DFT results

MgHg2Zn2Se5 in Imm2; DD-RSH-CAM; computed min. direct gap: 1.434 eV